Calculated properties

Compound, Functional, Remark, log10 kf(200 °C) in s⁻¹, log10 kf(300 °C) in s⁻¹, log10 kf(400 °C) in s⁻¹, "log10(k_rev/s⁻¹) at 300 °C, per site at unit coverages", Reactive sticking coefficient at 300 °C (log10)
dissociation of adsorbed HF into adsorbed F and H on W(110), harmonic transition-state theory on rev-vdW-DF2, this method missed its lab check on barriers, 12.3, 12.2, 12.2, -1.1, -0.1